Simulation summary

Compound  Space group  Case  Functional  Remark  Atomic p spin population ρ<sub>p</sub> (PAW sphere) [electrons]
monoclinic HfO<sub>2</sub>  -  Al–Sc complex (Al<sub>Hf</sub>–Sc<sub>Hf</sub>), charge -1, spin 1/2, about C1 symmetry, nucleus: O with 1 Al at 1.87 Å, 1 Hf at 2.12 Å and 1 Sc at 2.76 Å, with the most spin  HSE06  this charge is never the stable one  0.521
wurtzite AlN  -  Zn–vacancy complex (Zn<sub>Al</sub>–V<sub>Al</sub>), charge 0, spin 1, about Cs symmetry, nucleus: N with 3 Al at 1.89 Å, with the most spin  HSE06  the ground state is unsure; may be spin-contaminated  0.528
monoclinic ZrO2  P21/c  La on Zr's site next to Y on Zr's site, charge -1, spin 1/2, about C1 symmetry, nucleus: O with 1 Zr at 2.08 Å, 1 O at 2.14 Å, 1 Y at 2.17 Å and 1 La at 2.31 Å, with the most spin  HSE06  this charge is never the stable one  0.467
theta-Al2O3  C2/m  Mg on Al's site next to interstitial H, charge +1, spin 1/2, on the Al site with 6 O at a mean 1.93 Å, about C1 symmetry, nucleus: O with 2 Al at 1.83 to 1.98 Å and 1 Mg at 2.11 Å, with the most spin  HSE06  HSE06, which gave the structure, may spread the hole too far  0.645